DFT results

r2SCAN on HSE06 geometries run on monoclinic hafnium dioxide (P2₁/c, #14), Pd substituting for Hf (Pd_Hf), charge +2, spin 1, about C1 symmetry, nucleus: O with 3 Hf at 2.16 to 2.22 Å, 2.61 Å from the atom with the most spin finished: quadrupole coupling eQVzz/h of ¹⁷O = -11.2 MHz, net spin on the atom (in its Voronoi cell) = 0.696 electrons